Calculated properties

Pd₆Ge₂Bi (space group #189) | r²SCAN+rVV10 | density ρ: 11.43 g/cm^3 | E_compound − E_competing phases: 10 meV/atom | atomisation energy per atom: 4.59 eV/atom | density of states at the Fermi energy: 0.17 per eV per atom
La4Y8Ni8Cu4Si20SeS3 (space group Pmm2) | DFT-r2SCAN | density ρ: 5.47 g/cm^3 | E_compound − E_competing phases: 38 meV/atom | atomisation energy per atom: 5.28 eV/atom | density of states at the Fermi energy: 0.23 per eV per atom
RbKAgSeCl (space group Cmc21) | HSE06 with spin-orbit coupling | HSE06 band gap including spin-orbit coupling: 1.39 eV | HSE06 spin splitting at the valence band maximum: 0.000 meV | linear-in-k spin-splitting parameter of the valence band edge from HSE06: 0.10 eV Å | proportion of Rashba-type spin texture at the VB edge calculated with HSE06: 48 % | uniaxial share of the spin texture around the valence band maximum, calculated with HSE06: 100 % | HSE06 overall share of valence-band-edge spins along a single axis: 100 %
BaMn4FeGe2Sb (space group P4/nmm) | DFT-r2SCAN | volume per atom: 20.0 A^3/atom